LiAg3Br4 (space group C2/m, No. 12), (010) facet, 10.2 Å film | GGA-PBE | E_vac − E_CBM: 4.2 eV
Sc3InN4 (space group C2/m) | PET-OMat-S (machine-learned potential) | formation energy: -1.4 eV per atom
Rb2Au2I3Cl3 (space group P1) | PBEsol+D3(BJ) (remark: doubtful: it includes the strain energy of another functional's geometry) | energy of mixing ΔE_mix (reference states: RbAuI3 and RbAuCl3, both in space group C2/m): 3.634 meV/atom
LiZrNbCu (space group Pmm2, No. 25), neutral point defect Zr(Li) (next to 2 Cu, 2 Li, 6 Nb and 1 Zr), 32-atom cell, from the pure elements | r²SCAN (remark: doubtful: it includes the strain energy of another functional's geometry) | E_form: 0.2 eV
In4HfGeSi2O14 (space group Cm) | r²SCAN | density: 5.758 g/cc | average distance from each atom to its closest neighbor: 1.793 Å | lattice parameter a: 10.79 Å | length of lattice vector b: 8.834 Å | unit-cell parameter c: 6.613 Å | conventional-cell β: 115.0 degrees
CsRb (space group P4/mmm), neutral Cs vacancy, 32-atom cell | GGA-PBE | DOS within ~0.4 eV of E_F: 1.030 states/eV per atom
hafnon (hafnium silicate), (110) facet, 4.7 Å film | r2SCAN+D3(BJ)-ATM | ionization energy: 8.2 eV
MgCdZnO3 (space group P3m1, No. 156), neutral point defect V(Cd), 24-atom cell, from the pure elements | BLYP | E_form: 3.1 eV